Calculated properties

crystal  system  theory  remark  net Bader charge of the chlorine atom in the ground state [e]
bare TiN(100)  Cl atom (bonded to Si) of intact adsorbed SiH3Cl, coverage 0.86 per nm²  r2SCAN on r2SCAN+rVV10 geometries  at best metastable, as a reacted form is lower  -0.78